Calculated properties

We ran TM on a (110)-oriented slab of Ru3Sc4Si (approximately 9 Å thick, indexed in the unit cell of the ordered structure) and found that its density of states within about 0.2 eV of the Fermi level is 0.788 states/eV per atom.
We ran GGA-PBEsol on CuRhIrBa [R3m] and found that its density of states within about 0.2 eV of the Fermi level is 0.936 states/eV per atom, its mean Fermi velocity is 2.553 10⁵ m/s, its spin polarisation near the Fermi level is -25.71 %, its shear modulus (Hill average) is 34.72 GPa, its Young's modulus (Hill average) is 92.28 GPa and its elastic constant C11 is 242.5 GPa.
When the (001) surface of Ca2Sr5 [C2/m] (film 9.1 angstroms in thickness) is calculated with r2SCAN meta-GGA, the density of states within about 0.2 eV of the Fermi level is 1.278 states/eV per atom.
When the (10-11) surface of Co6ZrSi6 [P6/mmm] (film 11.0 angstroms in thickness) is calculated with GGA-PBEsol, the density of states within about 0.2 eV of the Fermi level is 0.652 states/eV per atom.
We ran GGA-PBEsol on the (110) surface of Ba2SrCa [F-43m] (9.9 Å film) (remark: doubtful) and found that its density of states within about 0.2 eV of the Fermi level is 1.420 states/eV per atom.
We ran GGA-PBEsol on the (100) surface of Zn2AgPt2 [P4/mbm] (film 11.0 angstroms in thickness) and found that its density of states within about 0.2 eV of the Fermi level is 0.263 states/eV per atom.
When a (110)-oriented slab of GaZr2Y (about 8 Å thick, orientation given in the ordered crystal's axes, with tantalum in place of the outermost zirconium) is calculated with rev-vdW-DF2, the density of states within about 0.2 eV of the Fermi level is 1.335 states/eV per atom.
We ran SOGGA on the (110) surface of PdIrLa2 [Fm-3m] (film 10.1 angstroms in thickness) (remark: doubtful) and found that its density of states within about 0.2 eV of the Fermi level is 0.602 states/eV per atom.
When the (010) surface of Au2GeBi2 [P-1] (6.0 Å film) is calculated with GGA-PBEsol (remark: doubtful), the density of states within about 0.2 eV of the Fermi level is 0.502 states/eV per atom.
When the (111) surface of Cu3Sn [Pm-3m] (4.4 Å film) is calculated with GGA-PBEsol, the density of states within about 0.2 eV of the Fermi level is 0.515 states/eV per atom.
When a (11-20)-oriented slab of ZnNiIrSr (approximately 8 Å thick) is calculated with GGA-PBEsol, the density of states within about 0.2 eV of the Fermi level is 0.791 states/eV per atom.
We ran optB88-vdW on the (100) surface of Au4InSnSb2 [I4/mmm] (14.1 Å film) (remark: doubtful) and found that its density of states within about 0.2 eV of the Fermi level is 0.486 states/eV per atom.
When the (0001) surface of Co [P6/mmm] (film 8.0 angstroms in thickness) is calculated with DFT-LDA, the density of states within about 0.2 eV of the Fermi level is 1.153 states/eV per atom, the spin polarisation near the Fermi level is -64.63 % and the largest spin moment on one atom is 1.864 μB.
When a (10-11)-oriented slab of ZrB2 (~13 Å thick, outermost Zr replaced by Ta) is calculated with GGA-PBEsol, the density of states within about 0.2 eV of the Fermi level is 0.165 states/eV per atom.
We ran r2SCAN+D3(BJ)-ATM+SOC on the (110) surface of Ru2NbTi [P4/mmm] (film 10.8 angstroms in thickness) (remark: doubtful) and found that its density of states within about 0.2 eV of the Fermi level is 0.655 states/eV per atom.
When the (110) surface of Ga5Mg [C2/m] (film 11.0 angstroms in thickness) is calculated with r2SCAN meta-GGA (remark: doubtful), the density of states within about 0.2 eV of the Fermi level is 0.336 states/eV per atom.
When AlCr4 [I4/m] is calculated with r2SCAN meta-GGA, the density of states within about 0.2 eV of the Fermi level is 0.594 states/eV per atom.
We ran optB88-vdW on the (100) surface of In2ZnAg4 [C2/m] (film 17.4 angstroms in thickness) and found that its density of states within about 0.2 eV of the Fermi level is 0.321 states/eV per atom.
We ran optB88-vdW on OsNaOCl4 [C2/m] and found that its density of states within about 0.2 eV of the Fermi level is 0.743 states/eV per atom.
When the (11-20) surface of Al2Cu2Co3 [R3m] (film 6.5 angstroms in thickness) is calculated with GGA-PBEsol, the density of states within about 0.2 eV of the Fermi level is 0.804 states/eV per atom, the spin polarisation near the Fermi level is -50.06 % and the largest spin moment on one atom is 1.867 μB.
We ran GGA-PBEsol on a (110)-oriented slab of IrMnTaTi (~9 Å thick, outermost Ir replaced by Pd) and found that its density of states within about 0.2 eV of the Fermi level is 0.656 states/eV per atom.
We ran GGA-PBEsol on the (010) surface of V2Se3 [P21/m] (film 8.2 angstroms in thickness) and found that its density of states within about 0.2 eV of the Fermi level is 0.740 states/eV per atom.
We ran HSE06 hybrid DFT on a (010)-oriented slab of Sc3Sb2Te (~12 Å slab cut parallel to the {110} planes of the cubic parent structure) and found that its density of states within about 0.2 eV of the Fermi level is 0.490 states/eV per atom.
When the (001) surface of PtRu6Ta5 [Immm] (film 19.0 angstroms in thickness) is calculated with HSE06 hybrid DFT, the density of states within about 0.2 eV of the Fermi level is 0.423 states/eV per atom.
When the (100) surface of InCu3 [I4/mmm] (film 7.6 angstroms in thickness) is calculated with mBEEF (remark: doubtful), the density of states within about 0.2 eV of the Fermi level is 0.310 states/eV per atom.
When a sheet of Ti2Sn3SSe9 [Cm] (2 layers) is calculated with SG4, the density of states within about 0.2 eV of the Fermi level is 0.242 states/eV per atom.
When Ru5Zr4Y [P4/mmm] is calculated with HSE06 hybrid DFT, the density of states within about 0.2 eV of the Fermi level is 0.211 states/eV per atom.
We ran GGA-PBEsol on the (10-10) surface of PdIr5 [P-3m1] (film 4.7 angstroms in thickness) and found that its density of states within about 0.2 eV of the Fermi level is 1.617 states/eV per atom.
We ran GGA-PBEsol on the (100) surface of PdPt2B [Cmcm] (film 5.1 angstroms in thickness) and found that its density of states within about 0.2 eV of the Fermi level is 0.508 states/eV per atom.
When the (110) surface of Ni7Ir3 [C2/m] (film 10.4 angstroms in thickness) is calculated with HSE06 hybrid DFT, the density of states within about 0.2 eV of the Fermi level is 0.786 states/eV per atom.
When the (010) surface of LaCaO4 [Cm] (film 8.0 angstroms in thickness) is calculated with DFT-LDA, the density of states within about 0.2 eV of the Fermi level is 1.010 states/eV per atom.
When AuPd4Nb5 [P4/mmm] is calculated with DFT-LDA, the density of states within about 0.2 eV of the Fermi level is 0.799 states/eV per atom.